With r²SCAN, we obtain for CuLa₃O₅ (space group Pm) a magnetic moment of 0.00 μB/atom.
With r2SCAN+rVV10, we obtain for Lu₂BaTe₄ (space group Pnma) a magnetic moment of 0.00 μB/atom.
With r²SCAN, we obtain for Zn4Si2O7(OH)2·H2O (space group Imm2) a magnetic moment of 0.00 μB/atom.
With rev-vdW-DF2, we obtain for Al₂TlPS₂ (space group P4̄m2) a magnetic moment of 0.00 μB/atom.
With r²SCAN, we obtain for Bi₈Sm₃LaO₁₈ (space group P1) (remark: 4f moments left out) a magnetic moment of 0.00 μB/atom.
Calculations on LiCoC₂O₆ (space group R3̄) with r²SCAN yield a magnetic moment of 0.00 μB/atom.
With r²SCAN, we obtain for NaRbB₂O₄ (space group R32) a magnetic moment of 0.00 μB/atom.
Calculations on LaSeBr (space group R-3m) with r2SCAN+rVV10 yield a magnetic moment of 0.00 μB/atom.
Calculations on marcasite-type iron diphosphide (space group Pnnm) with r²SCAN yield a magnetic moment of 0.00 μB/atom.
Calculations on RhZnF₅ (space group C2/c) with r²SCAN yield a magnetic moment of 0.00 μB/atom.
Calculations on CdBr (space group I4/mmm) with r2SCAN+rVV10 yield a magnetic moment of 0.00 μB/atom.
With r²SCAN, we obtain for GaCuRh₂ (space group Fm3̄m) a magnetic moment of 0.00 μB/atom.
Calculations on Li2RaBaH6 (space group P63/mmc) with r²SCAN yield a magnetic moment of 0.00 μB/atom.
Calculations on ZnCuBr₃ (space group C222) with r2SCAN+rVV10 yield a magnetic moment of 0.00 μB/atom.
Calculations on Ti3Sn2C2 (space group P-3m1) with GGA-PBE yield a magnetic moment of 0.00 μB/atom.
With r²SCAN, we obtain for Pt₃Ba₆Ra₂P₃ (space group R3) a magnetic moment of 0.00 μB/atom.
With HSE06+D3, we obtain for 1T-germanium diiodide a magnetic moment of 0.00 μB/atom.
With r²SCAN, we obtain for Ga₂Pd (space group Fm3̄m) a magnetic moment of 0.00 μB/atom.
With r2SCAN+rVV10, we obtain for Tl₂Cs₃Br₉ (space group P3̄m1) a magnetic moment of 0.00 μB/atom.
Calculations on CuBi₂TlSe₄ (space group R3m) with r2SCAN+rVV10 yield a magnetic moment of 0.00 μB/atom.
Calculations on CaTa3Mo2N4 (space group P21/m) with GGA-PBE yield a magnetic moment of 0.00 μB/atom.
Calculations on Sr₈NaN₄I₅ (space group P3̄m1) with r²SCAN yield a magnetic moment of 0.00 μB/atom.